When MgThI2Br4 (space group C2/m) is calculated with HSE06+D3(BJ), the me* is 1.06 m_e. We ran optB86b-vdW on SrMg3SnN4 (space group Cm) and found that its me* is 0.18 m_e.